Computed values

amorphous InGaZnO4, nearest metal to an H on metal at an O vacancy holding one H (charge +1) by r2SCAN ΔSCF (remark: not checked against measurements; a learned potential made the glass; some sites aren't minima in HSE06; some sites include a lasting rearrangement of the glass) -> scatter (1σ) of the core-level In 3d binding-energy shift (over 9 sites where that is In) 0.25 eV, scatter (1σ) of the core-level Zn 2p binding-energy shift (over 17 sites where that is Zn) 0.35 eV